First-principles data

hexagonal Sc₆FeGa₂ (P-62m), (10-10) face, outermost layer Sc, subsurface Ga; r2SCAN meta-GGA; mean in-plane tensile surface stress: 0.7 N/m
monoclinic ordered Hf₀.₅Zr₀.₅O₂ (Pc), pair made of a La-on-Hf substitution and a Ti-on-Hf substitution, ordered alloy phase; HSE06 hybrid DFT (remark: the host may rearrange around La_Hf–Ti_Hf(+2); the host may rearrange around La_Hf(+1)); E_bind (La(Hf) (q = +1) + Ti(Hf) (q = +1) ⇌ (La(Hf)-Ti(Hf)) (q = +2), positive means attraction): 0.31 eV
alpha-calcium fluoride, pair made of a Na-on-Ca substitution and interstitial H; HSE06 hybrid DFT (remark: shallow levels aren't counted); highest thermodynamically stable charge state: 1 e; most negative stable charge state: -2 e
m-hafnium oxide, pair made of a Mg-on-Hf substitution and a Sn-on-Hf substitution; r2SCAN meta-GGA; metastable charge-state transition level (0/-) referenced to the VBM: 0.80 eV; metastable charge-state transition level (-/2-) referenced to the VBM: 0.36 eV; metastable charge-state transition level (2-/3-) referenced to the VBM: 4.27 eV; metastable charge-state transition level (3-/4-) referenced to the VBM: 3.85 eV